First-principles data

Rb<sub>3</sub>Ag<sub>2</sub>Cl<sub>5</sub> in Immm | r²SCAN+rVV10 | nearest neighbours (Ag–Cl): 2.55 Å | nearest neighbours (Rb–Cl): 3.28 Å